Computed values

Formula & Symmetry & Functional & Calculated smallest direct gap [eV] \\
\hline
rhombohedral CsAuC₂N₂ & #148 & HSE06@PBE & 4.312 \\